formula & symmetry & functional & volume per atom [Å^3/atom] \\
\hline
ordered Si$_{0.5}$Ge$_{0.5}$ & P2/c & PBE & 17.3 \\